Formula	Space group	Case	Functional	Remark	Result
MoTi	Pmmn	(001)-oriented surface, 8.9 Å thick film	HSE06	-	DOS near EF (about ±0.2 eV) 1.101 states/eV per atom
Al8W3	-	slab cut parallel to the (100) plane, ~13 Å thick ({320} of the parent tetragonal lattice), outermost Al replaced by Ti	HSE06	-	DOS near EF (about ±0.2 eV) 0.229 states/eV per atom
Pt4Ca3Si2	C2/m	(010)-oriented surface, 6.4 Å thick film	rMS-RPBEl	-	DOS near EF (about ±0.2 eV) 0.462 states/eV per atom
ScIrO4	P21/c	(001) surface, 10.5 Å film	PBEsol	-	DOS near EF (about ±0.2 eV) 0.619 states/eV per atom
Zn3Cu2Au4	C2/m	(001)-oriented surface, 11.8 Å thick film	HSE06	doubtful: the k-mesh, or the interpolation on it, may be too coarse	DOS near EF (about ±0.2 eV) 0.222 states/eV per atom
Sn2AuSb	R3m	(11-20)-oriented surface, 6.2 Å thick film	r2SCAN+rVV10	doubtful	DOS near EF (about ±0.2 eV) 0.395 states/eV per atom
AuPt2Ca3	Cmmm	(100)-oriented surface, 9.8 Å thick film	PBEsol	-	DOS near EF (about ±0.2 eV) 0.315 states/eV per atom
Ga2Pd5Ba	Immm	(100)-oriented surface, 9.9 Å thick film	SOGGA	-	DOS near EF (about ±0.2 eV) 0.325 states/eV per atom
Ag6Pt7	R-3m	(10-11)-oriented surface, 9.0 Å thick film	PBEsol	-	DOS near EF (about ±0.2 eV) 0.580 states/eV per atom
SnTaTi	-	slab cut parallel to the (001) plane, approx. thickness 7 Å, Pb instead of the outermost Sn	LDA	-	DOS near EF (about ±0.2 eV) 0.730 states/eV per atom
InAg5Sr	-	slab cut parallel to the (100) plane, around 7 Å in thickness	PBEsol	-	DOS near EF (about ±0.2 eV) 0.363 states/eV per atom
BaCd2	Imma	-	PBEsol+D3(BJ)	-	DOS near EF (about ±0.2 eV) 0.757 states/eV per atom
Cu2Hf	I4/mmm	(110)-oriented surface, 9.2 Å thick film	v2-sregTM	-	DOS near EF (about ±0.2 eV) 0.431 states/eV per atom
Y3Sb2Se	P-3m1	(11-20)-oriented surface, 4.2 Å thick film	N12	-	DOS near EF (about ±0.2 eV) 0.519 states/eV per atom
Nb2FeS6	C2/m	-	rVV10	-	DOS near EF (about ±0.2 eV) 0.324 states/eV per atom; spin polarisation of the electronic states near the Fermi level -46.37 %; highest spin moment of any atom 2.171 μ_B
Nb5Ir4Rh	P4/mmm	-	optB88-vdW	-	DOS near EF (about ±0.2 eV) 0.828 states/eV per atom
GaHf2C	R-3m	(11-20)-oriented surface, 9.8 Å thick film	r2SCAN	-	DOS near EF (about ±0.2 eV) 0.530 states/eV per atom
Bi4Y5Te	I4/m	(110)-oriented surface, 13.9 Å thick film	LDA	-	DOS near EF (about ±0.2 eV) 0.264 states/eV per atom
Al2RhRu	Fm-3m	-	HSE06	-	DOS near EF (about ±0.2 eV) 0.206 states/eV per atom; average electron speed at the Fermi level 11.00 10⁵ m/s
TiZr2Mg2	I4/mmm	(110)-oriented surface, 6.4 Å thick film	r2SCAN+D3(BJ)-ATM	-	DOS near EF (about ±0.2 eV) 1.256 states/eV per atom
V2NbC2	R-3m	(11-20)-oriented surface, 10.5 Å thick film	LDA	-	DOS near EF (about ±0.2 eV) 0.617 states/eV per atom
CoIr2	C2/m	(100)-oriented surface, 9.3 Å thick film	HSE06	-	DOS near EF (about ±0.2 eV) 0.551 states/eV per atom; spin polarisation of the electronic states near the Fermi level -21.32 %; highest spin moment of any atom 2.417 μ_B
SnSeTe	C2/m	-	PBEsol	-	DOS near EF (about ±0.2 eV) 0.442 states/eV per atom
BaPtNiAl5	Imm2	(100) surface, 10.3 Å film	PBEsol	-	DOS near EF (about ±0.2 eV) 0.585 states/eV per atom
WVGe4	P4/mmm	(110)-oriented surface, 9.3 Å thick film	HSE06	-	DOS near EF (about ±0.2 eV) 0.298 states/eV per atom; spin polarisation of the electronic states near the Fermi level -3.17 %; highest spin moment of any atom 2.567 μ_B
L1₂-ordered AgPt3	-	(311)-oriented surface, 7.1 Å thick film	LDA	doubtful	DOS near EF (about ±0.2 eV) 1.231 states/eV per atom
IrUSi3	I4mm	-	HSE12s	-	DOS near EF (about ±0.2 eV) 0.305 states/eV per atom; spin polarisation of the electronic states near the Fermi level 24.43 %; highest spin moment of any atom 2.459 μ_B
HfAl	-	(110) film, about 12 Å thick, with Ti for the outermost Hf	PBEsol	-	DOS near EF (about ±0.2 eV) 1.036 states/eV per atom
Rh2Pt	I4/mmm	(100) surface, 5.4 Å film	PBEsol	doubtful	DOS near EF (about ±0.2 eV) 2.099 states/eV per atom
AlCo2Ti	Imm2	-	HISS	-	DOS near EF (about ±0.2 eV) 0.390 states/eV per atom; average electron speed at the Fermi level 4.191 10⁵ m/s
Zn6CuZr2	P-3m1	(0001)-oriented surface, 11.0 Å thick film	r2SCAN	-	DOS near EF (about ±0.2 eV) 0.808 states/eV per atom
Sn4SbP2	R-3m	(11-20)-oriented surface, 10.2 Å thick film	PBEsol	-	DOS near EF (about ±0.2 eV) 0.380 states/eV per atom